Simulation summary

## cubic HgMnO3 (Pm-3m), Ag(Hg) defect, dopant: Ag, 25%
DFT-PBE results
net spin moment of the cell: 11.04 μB
largest spin moment on one atom: 2.259 μB